DFT results

Q: What does LDA give for a sheet of ZnHgTi2O4Cl4 (remark: doubtful: it includes the strain energy of another functional's geometry)?
A: The ΔE<sub>mix</sub> vs. isostructural 2D ZnTiO<sub>2</sub>Cl<sub>2</sub> and 2D HgTiO<sub>2</sub>Cl<sub>2</sub> is 3.183 meV/atom.